We ran GGA-PBE on ScCr2Te4 in C2/m and found that its net moment is 0.99 μB/atom.

When Sr2FeN2 in C2/m is calculated with r²SCAN, the net moment is 0.00 μB/atom.

When α-cristobalite silica in P4_12_12 is calculated with GGA-PBE, the net moment is 0.00 μB/atom.

When Mg2ThSe4 in Cccm is calculated with r2SCAN+rVV10, the net moment is 0.00 μB/atom.

We ran r²SCAN on HfRhSi in Pnma and found that its net moment is 0.00 μB/atom.

We ran r²SCAN on HfTi3C4 in Cmmm and found that its net moment is 0.00 μB/atom.

We ran r2SCAN+rVV10 on YXeBr3 in I4132 and found that its net moment is 0.00 μB/atom.

When Rb2Ni3S4 in Fmmm is calculated with r²SCAN, the net moment is 0.00 μB/atom.

We ran r²SCAN on Co9Se8 in P1 and found that its net moment is 0.07 μB/atom.

We ran r²SCAN on CrSiP2N6 in C2/c and found that its net moment is 0.00 μB/atom.

We ran r²SCAN on BaLaRu2O6 in R32 and found that its net moment is 0.30 μB/atom.

When NaRu2P2 in I4/mmm is calculated with r²SCAN, the net moment is 0.00 μB/atom.

We ran r²SCAN on Ti2Co2Pt in Cmcm and found that its net moment is 0.00 μB/atom.

When AgCd2F6 in C2/m is calculated with r²SCAN, the net moment is 0.00 μB/atom.

We ran GGA-PBEsol on NaLaO2 in I41/amd and found that its net moment is 0.00 μB/atom.

When NiCoPt2O6 in R3 is calculated with r2SCAN+U, the net moment is 0.10 μB/atom.

We ran HSE on Pb2HgO2Cl2 in C2/m and found that its net moment is 0.00 μB/atom.

We ran r2SCAN+rVV10 on In2SiCl6 in Fm-3m and found that its net moment is 0.00 μB/atom.

We ran HSE on Rb2TlLuF6 in P2_1/c and found that its net moment is 0.00 μB/atom.

When Mn3CrO8 in P2/m is calculated with r2SCAN+U, the net moment is 0.42 μB/atom.

When Cs2PdCl4 in Immm is calculated with HSEsol, the net moment is 0.00 μB/atom.

When tetragonal scheelite bismuth vanadate is calculated with GGA-PBE, the net moment is 0.00 μB/atom.

We ran r2SCAN+U on TiV2O4 in Imma and found that its net moment is 0.43 μB/atom.

We ran HSE on K3Au3Sb2 in R-3m and found that its net moment is 0.00 μB/atom.